Formula	Symmetry	Theory	Remark	Structural energy difference relative to the R-3c form [meV/atom]
LN (LiNbO3)	C2/m, #12	DFT-r2SCAN	doubtful: it includes the strain energy of another functional's geometry	34.55